When ScAg2Cd (331) in Fm-3m, no. 225 is calculated with DFT-r2SCAN, the surface energy is 1.25 J/m2.
When TaNb4W4 in I4/mmm, no. 139 is calculated with DFT-r2SCAN, the volume is 16.9 Å³/atom.
When HoRh in Pm-3m, no. 221 is calculated with DFT-r2SCAN, the density is 11.45 g/cm³, the energy above competing phases is -102 meV/atom and the states at Fermi level is 0.41 per eV per atom.
When NaSbP2S6 in P21, no. 4 is calculated with the study of doping limits (r²SCAN+rVV10, against HSE06's band edges), the n-type doping limit below the conduction-band bottom is 1.03 eV and the p-type doping limit above the valence-band top is 0.92 eV.
When RbPdCd3 (010) in Imma, no. 74 is calculated with DFT-r2SCAN, the work function is 2.24 eV.
As measured, BP (F-43m) has a density of 2.97 g/cm³ (sphalerite, theoretical (X-ray) density) and a cohesive energy of 984 kJ/mol (heats of formation). We ran DFT-r2SCAN on zinc blende BP and found that its density is 2.98 g/cm³, its energy above competing phases is -292 meV/atom and its cohesive energy is 5.26 eV/atom.
When CsRuS2 in C2/c, no. 15 is calculated with DFT-r2SCAN, the density is 4.21 g/cm³, the energy above competing phases is 30 meV/atom and the cohesive energy is 4.05 eV/atom.
We ran DFT-r2SCAN on ScAgSn in P-62m and found that its shear modulus is 42 GPa and its Young's modulus is 108 GPa.